Computed values

DFT (r2SCAN) run on a-InGaZnO₄ obtained at a quenching rate of 270 K ps⁻¹, Zn atom (bonded to 3 O and 1 H; to 4 O without the defect; 1.78 Å from the defect) at an O vacancy holding two H (charge 0; as two H on metals; the missing O was bonded to 1 In, 1 Ga and 2 Zn; nearest metals Ga at 1.8 Å, Zn at 2.0 Å, In at 2.2 Å, Zn at 2.3 Å and In at 3.6 Å) (remark: not checked against measurements; a learned potential made the glass; with the core hole its sign may differ) finished: initial-state Zn 1s binding energy relative to the average for zinc in the defect-free film = 0.65 eV, initial-state Zn 1s core-level binding energy shift relative to the same atom in the defect-free structure = 0.32 eV